| Compound | Space group | Functional | Remark | Directionally averaged hole effective mass (harmonic mean) [m₀] |
|---|---|---|---|---|
| Li2Mg2AlGaO6 | C2 | optB86b-vdW | doubtful | 1.249 |